[DFT-r2SCAN] Re (rhenium) in P6_3/mmc, #194, N–vacancy complex, nearest neighbors of N: 5 Re: shortest N-Re distance = 2.02 Å, distance of N from the nearest ideal Re site (a vacated one) = 1.85 Å
[rev-vdW-DF2] solid Ga(C9H16NO2)3 (C9H16NO2 has SMILES CCOCCN=C(C)C=C(C)[O-]), molecular solid, space group: P21/c, formula units per primitive cell: 4: mean Ga-O bond length = 1.998 Å, mean Ga-N bond length = 2.080 Å, shortest intermolecular H-H contact = 2.13 Å, shortest intermolecular O-H contact = 2.44 Å, shortest intermolecular C-H contact = 2.73 Å
[r2SCAN+rVV10] clean C54-TiSi2(001), surface Ti atom (bonded to 8 Si, and to Al of the adsorbate; level with the adsorbate-free surface's top heavy atom) beside reacted AlHMe2 (split into C2H6Al (on Si and Ti) and H (on Si and Ti)), surface concentration Γ = 0.64 nm⁻² (remark: the thin slab distorts; the surface is metastable, as it has a lower form; other products may be lower): shortest bond length Ti-Si = 2.53 Å, longest bond length Ti-Si = 2.95 Å, bond length Ti-Al (to the adsorbate) = 2.95 Å
[DFT-PBEsol] aminated monoclinic HfO2(001), with 3.8 bridging NH2 and 3.8 bridging OH per nm², band of the twist of NH2 bonded to two Hf (mixed with the wag of NH2 bonded to two Hf; one mode per cell) at the reacting site after the step N-H* + HfCl4 → N-HfCl3* + HCl, 1.1 nm² cell (remark: not checked against measurements; the product may have lower forms): infrared intensity (per cell, field normal to the surface) = 2.2 km/mol
[one-shot HSE06 on r2SCAN+rVV10 orbitals and geometries] freestanding (001)-oriented ZrO2 thin film 6 cation layers thick, cut from the ferroelectric orthorhombic Pca2_1 phase, polar c axis, 1×2 cell, 2 OH⁻ on the P+ face, 2 H⁺ on the P− face and 1 Sn_Zr per 53 Å², Sn in the P− surface cation layer (remark: not checked against measurements; sensitive to the arrangement of H; the k-mesh can miss a band edge): ionisation energy (polarization's positive face) = 7.56 eV, ionisation energy (polarization's negative face) = 6.65 eV, electron affinity (polarization's positive face) = 2.95 eV, electron affinity (polarization's negative face) = 2.04 eV, calculated band gap (counting any surface states) = 4.6 eV
[DFT-r2SCAN] α-quartz germanium dioxide in P3_121, #152, missing O atom adjacent to a missing O atom, q = 0 (remark: the vacancy's electrons may be shared out unevenly): Bader charge of O (one atom 4.4 Å from the defect's centre) = -1.27 e, Bader charge of O (one atom 5.1 Å from the defect's centre) = -1.27 e
[DFT-HSE06] H interstitial adjacent to the Ga-terminated GaAs(001)/HfO2 interface, 0.1 Å into the amorphous HfO2 from interface 2, the lower cation-terminated (001) face of GaAs against HfO2, bonded to 1 O at charge +1, bonded to 1 Ga + 1 Hf at charge -1 (remark: one site in one model; the H stays a proton, with its electrons on the stack's own atoms; this method missed its lab check): isotropic Ga-69 hyperfine coupling of the atom with the most spin (charge state 0) = 1755.9 MHz
[PBE0-D3(BJ)//ωB97X-D3(BJ)] gas-phase dissociative ionization e⁻ + LaEt2(OH) → LaEt(OH) + C2H5⁺ + 2 e⁻ (remark: not checked against measurements): thermochemical threshold energy at 0 K = 10.60 eV
[harmonic transition-state theory on optB88-vdW//rev-vdW-DF2] OH* → H* + O* on RhAl(110) (Al/Rh-terminated) with 8.9 O/nm² preadsorbed, in-plane cell area 1.01 nm² (remark: the same calculation in rev-vdW-DF2 missed its lab check on clean surfaces' barriers; the surface itself rearranges; the layer rearranges into a higher form than its reference, and a lower one may exist; the barrier may be too high, as the path starts above the reactants' lowest state; may include a further rebuilding of the surface): log10 of the backward rate constant in s⁻¹ (300 °C, per site at unit coverages) = 4.2
[a mean-field microkinetic model on optB88-vdW//rev-vdW-DF2 (worse than guessing on published processes)] thermal ALD of CoSi2 on Co/Si-terminated CoSi2(110) from Co(EtCp)2, then SiCl4, then H2, doses: 10 Pa for 2 s then 100 Pa for 10 s then 100 Pa for 10 s, with 5 s purges (remark: this model missed its lab check; growth from the precursor alone may be false; the model has no sink for the precursor's carbon, so any that stays limits growth; some by-products' volatility is assumed; no growth of CoSi2; that may be false, as this functional puts deposition too far uphill): net Co growth per cycle (100 °C) = 0.00 atoms/nm², net Si growth per cycle (100 °C) = 0.00 atoms/nm²
[PBE0-D3(BJ)//ωB97X-D3(BJ)] gas-phase reaction BBr3 + PH3 → BBr2PH2 + HBr: reaction enthalpy at 298 K = 40.5 kJ/mol
[rev-vdW-DF2] CH2NH2(ads) → CH2NH(ads) + H(ads) on NiSi(010) (Ni/Si termination, b < a < c) (remark: this method missed its lab check): activation barrier from the adsorbed reactant = 0.90 eV
[DFT-PBEsol] a (100) superlattice of anatase TiO2 and SnO2, 2 and 1 cation planes in turn, stress-free, space group Imma, the ideal anatase cell's axes (remark: the same calculation in r2SCAN+rVV10 missed its lab check): soft-mode frequency along a = 153 cm-1, soft-mode frequency along b = 79 cm-1, soft-mode frequency along c = 304 cm-1, soft-mode share of the ionic permittivity along a = 0.20, soft-mode share of the ionic permittivity along b = 0.18, soft-mode share of the ionic permittivity along c = 0.51
[r2SCAN+rVV10] bare (10-10) face of AlN, surface N atom (bonded to 3 Al, and to Ta of the adsorbate; 0.1 Å above the adsorbate-free surface's top heavy atom; one of 2 alike) beside intact adsorbed TaCl5, surface concentration Γ = 1.08 nm⁻² (remark: partly dissociated, with a bond stretched by over 18%; at best metastable, as a reacted form is lower): shortest bond length N-Al = 1.90 Å, longest bond length N-Al = 2.00 Å, bond length N-Ta (to the adsorbate) = 2.05 Å
[DFT-r2SCAN] ZrB2 (zirconium diboride) in P6/mmm, #191, interstitial Zn atom (remark: not checked against measurements; may not be converged with the cell's size; it pushes an atom of B off its site): solution energy (against bulk Zn) = 7.45 eV
[r2SCAN+rVV10] clean c-TaN(100) with a distorted structure, surface Ta atom (bonded to 5 N, and to Cl of the adsorbate; 0.6 Å below the adsorbate-free surface's top heavy atom; one of 3 alike) beside intact adsorbed SiCl4, surface concentration Γ = 0.65 nm⁻² (remark: the thin slab distorts; the surface is metastable, as it has a lower form; partly dissociated, with a bond stretched by over 18%; at best metastable, as a reacted form is lower): shortest bond length Ta-N = 2.17 Å, longest bond length Ta-N = 2.37 Å, bond length Ta-Cl (to the adsorbate) = 2.50 Å
[HSE06-D3//r2SCAN+rVV10] CHF3 on alpha-cristobalite SiO2(101) bearing 4.9 surface F per nm², coverage 0.61 × 10¹⁴ cm⁻², molecular state (remark: not checked against measurements): adsorption energy (negative if bound) = -0.20 eV
[binary-encounter-Bethe (BEB) theory on Hartree-Fock orbitals with an ωB97M-V threshold] gaseous AsH2(SH), name: (sulfanyl)arsine (remark: this method missed its lab check): peak total electron-impact ionization cross section = 8.93 Å²
[LAK on r2SCAN geometries] amorphous In-Ga-Zn oxide (In:Ga:Zn = 3:1:1), O atom (bonded to 2 In and 1 Ga; 2.66 Å from the defect) at interstitial H (charge -1; as H on metal; nearest metals In at 1.7 Å, Ga at 2.4 Å, Ga at 2.9 Å, In at 2.9 Å and In at 3.2 Å) (remark: such values missed their lab check; a learned potential made the glass; usually not the lowest form at this charge): quadrupole coupling C_Q of ¹⁷O = 5.10 MHz
[r2SCAN on HSE06 geometries] monoclinic ZrO2 in P21/c, La on Zr's site next to a vacancy of O, charge -2, spin 1/2, on the O site with 3 Zr at a mean 2.09 Å, about C1 symmetry, nucleus: Zr with 7 O at 2.11 to 2.26 Å, 3.27 Å from the atom with the most spin (remark: not checked against measurements): quadrupole coupling eQVzz/h of ⁹¹Zr = -16.2 MHz
[DFT-PBEsol] Re at the (11-21)[1-100] symmetric tilt grain boundary in hcp Ru, one solute atom per 0.84 nm² (remark: the same calculation in r2SCAN missed its lab check): segregation energy from a substitutional site in bulk Ru (negative if bound) (most stable site) = -0.04 eV
[TASK] N on O's site with added H near the interface of amorphous Al2O3 on ZnO(11-20), 2.3 Å from interface 1 on the ZnO side (remark: one site in one model; one charge is only metastable; the passivant doesn't stay bonded at the defect; an unsure charge correction; the same calculation in HSE06 missed its lab check): transition level above valence band of ZnO (+4/+3) = -0.38 eV
[r2SCAN + a Boltzmann size-effect model] Cu2LaSi2 in I4/mmm, #139, (110)-oriented single crystal, current in the (110) plane at 90° to [1-11], completely diffuse boundary scattering at the surfaces (remark: not checked against measurements; its bulk resistivity comes from a calculation that missed its lab check): square-wire resistivity at 295 K (5 nm wide) = 43.8 μΩ cm, square-wire resistivity at 295 K (10 nm wide) = 28.2 μΩ cm, square-wire resistivity at 295 K (20 nm wide) = 20.2 μΩ cm
[rev-vdW-DF2//r2SCAN+rVV10] initially clean Pd(111) after adsorption of 3.8 F atoms per nm², surface area of 0.79 nm² per cell (remark: its electronic state is in doubt; r2SCAN+rVV10 missed its lab check on level shifts; r2SCAN+rVV10's magnetism here may be an artefact): work function = 6.34 eV, change in work function from the unmodified surface = 0.84 eV
[RPBE on r2SCAN geometries] ordered In0.5Ga0.5As, indium recoil atom, CuAu-ordered ZB, knock-on atom with 4 As neighbours, 144-atom box at 0 K, near-[001] recoil (≈3° off), 50° off the nearest bond, undeflected path passing 2.0 Å from the As atom 1.7 Å ahead, single 18.8 eV recoil run (remark: not checked against measurements): potential energy over the perfect crystal's (at the trajectory's highest frame) = 12.80 eV
[HSE06 on r2SCAN geometries] a-InGaZnO (In:Ga:Zn = 1:3:2), O atom (bonded to 1 Ga and 3 Zn; 3.71 Å from the defect) at interstitial H (charge +1; as a hydroxyl; nearest metals Ga at 2.3 Å, Zn at 2.4 Å, Zn at 2.4 Å, Ga at 2.7 Å and Zn at 2.7 Å) (remark: such values missed their lab check; a learned potential made the glass): quadrupole coupling C_Q of ¹⁷O = 2.87 MHz
[LAK on r2SCAN geometries] a-InGaZnO (In:Ga:Zn = 1:3:6), O atom (bonded to 3 In and 1 Zn at 2.03 to 2.34 Å), sample 7, generated by quenching, no defect introduced (remark: such values missed their lab check; a learned potential made the glass): quadrupole coupling C_Q of ¹⁷O = 4.08 MHz
[LAK ΔSCF on r2SCAN geometries] amorphous Ga-Zn oxide (Ga:Zn = 2:1), Ga atom (neighbours O at 1.84, 1.86 and 1.86 Å; H at 1.66 Å; nearest metal Zn at 2.73 Å; 1.66 Å from the defect) at an O vacancy holding one H (charge +1; as H on metal; the missing O was bonded to 3 Ga; nearest metals Ga at 1.8 Å, Ga at 1.9 Å, Ga at 2.9 Å, Ga at 3.5 Å and Zn at 3.5 Å) (remark: not checked against measurements; a learned potential made the glass; without the cell's charged background, about 0.2 eV higher per unit of positive charge): core-level Ga 2p binding-energy shift (relative to its element's mean in the defect-free film) = 0.26 eV
[DFT-r2SCAN] Ta at the Σ9 (114)[1-10] symmetric tilt grain boundary in fcc Rh, substituting for Rh 1.1 Å from the boundary plane, one solute atom per 1.23 nm² (remark: this method missed its lab check): segregation energy from a substitutional site in bulk Rh (negative if bound) = -0.26 eV
[r2SCAN+rVV10] free-standing α-Ga2O3(11-20) slab (corundum, R-3c) with 10 cation layers, indices defined for lattice constants 5.0, 5.0, 13.4 Å, nothing adsorbed (remark: not checked against measurements): mean bond length in cation layer 1 (counted from the surface, mean of both faces) = 1.930 Å, mean bond length in cation layer 2 (counted from the surface, mean of both faces) = 1.967 Å, mean bond length in cation layer 3 (counted from the surface, mean of both faces) = 1.985 Å, mean bond length in cation layer 4 (counted from the surface, mean of both faces) = 1.983 Å, mean bond length in cation layer 5 (counted from the surface, mean of both faces) = 1.984 Å
[rev-vdW-DF2] substitutional H at a site 1.4 Å below the Mo(100) surface, H off-centre in the vacancy, vacancy formation energy included (remark: metastable, as a structure with a displaced host atom lies over 1 eV lower): height of H above the clean surface's top atoms = 0.83 Å, displacement of H from the lattice site = 2.35 Å, distance from H to the nearest Mo = 1.98 Å, Bader charge of H = -0.43 e, largest displacement of a host atom = 1.07 Å
[DFT-r2SCAN] In-Ga-O in the amorphous phase (In:Ga at. ratio 1:2), Ga atom (bonded to 4 O; 3.01 Å from the defect) at interstitial H (charge -1; as H on metal; nearest metals Ga at 1.5 Å, Ga at 2.5 Å, Ga at 3.0 Å, Ga at 3.1 Å and Ga at 3.3 Å) (remark: not checked against measurements; a learned potential made the glass; usually not the lowest form at this charge; without the cell's charged background, about 0.2 eV higher per unit of positive charge; with the core hole its sign may differ): initial-state Ga 1s binding-energy shift (relative to its element's mean in the defect-free film) = 0.05 eV, initial-state Ga 1s binding-energy shift (relative to the same atom without the defect) = -0.04 eV